First-principles data

According to transition-state theory on optB88-vdW//r2SCAN+rVV10, the reaction N-H* + SiMe3(NMe2) → N-SiMe3* + HNMe2 (SiMe3(NMe2) = (dimethylamino)trimethylsilane) on TiN(111), with a full layer of NH in the places of the next N (0.93 nm² cell, gas at 10 Pa) (remark: r2SCAN+rVV10 missed its lab check on sticking probabilities) has a Arrhenius activation energy of the reaction from the adsorbed state (250 °C) of 2.61 eV, a log10 of the rate constant of the reaction from the adsorbed state in s⁻¹ (250 °C) of -15.9, a log10 of the reverse rate constant in s⁻¹ (250 °C) of -15.8 and a log10 of the reaction probability per collision (250 °C) of -27.0.